Simulation summary

With r²SCAN with HSE06 band edges, we obtain for K_Ba in baryte (BaSO₄) (remark: further charges may be stable) an acceptor level (0/-1) above Ev of 1.54 eV and an acceptor level (0/-1) below Ec of 6.58 eV. With HSE06, we obtain for Li on Mg's site in CuMg2GaS4 (space group I-42m) (remark: further charges may be stable) an acceptor level (0/-1) above Ev of 0.50 eV and an acceptor level (0/-1) below Ec of 2.46 eV. With DD-RSH-CAM, we obtain for V_O in Y₂MoO₃(SeO₃)₃ (space group P1̄, triclinic) (2i Wyckoff site with reduced coordinates (0.04, 0.19, 0.39)) (remark: further charges may be stable) a double donor level (+2/+1) above Ev of 2.64 eV, a double donor level (+2/+1) below Ec of 2.74 eV, a donor level (+1/0) above Ev of 2.97 eV and a donor level (+1/0) below Ec of 2.40 eV. Calculations on Hᵢ in ordered ZnSn₀.₅Si₀.₅N₂ (space group Pmn2₁, orthorhombic) with HSE06 yield a donor level (+1/0) above Ev of 2.52 eV and a donor level (+1/0) below Ec of 0.03 eV. Calculations on F on O's site in Bi6TeO12 (space group R-3) (site 18f at 0.04 0.2 0.39) with r²SCAN+rVV10 with HSE06 band edges yield a transition level (+1/-1) above Ev of 2.30 eV and a transition level (+1/-1) below Ec of 1.23 eV. With r²SCAN+rVV10 with HSE06 band edges, we obtain for V_Se in ordered AgInSe₁.₅S₀.₅ (space group C2, monoclinic) (4c (0.24, 0.24, 0.24)) a transition level (+2/0) above Ev of 0.12 eV and a transition level (+2/0) below Ec of 1.04 eV. Calculations on Li on Cd's site in HgCd3Cl8 (space group R-3m) with DD-RSH-CAM (remark: further charges may be stable) yield a transition level (+1/-1) above Ev of 1.43 eV and a transition level (+1/-1) below Ec of 3.99 eV. With r²SCAN with HSE06 band edges, we obtain for O vacancy in LaV2O6(IO3) (space group Pbcm) (site 4d at 0.48 1.0 0.25) a double donor level (+2/+1) above Ev of 1.71 eV, a double donor level (+2/+1) below Ec of 2.24 eV, a donor level (+1/0) above Ev of 1.98 eV, a donor level (+1/0) below Ec of 1.98 eV, an acceptor level (0/-1) above Ev of 3.23 eV and an acceptor level (0/-1) below Ec of 0.72 eV.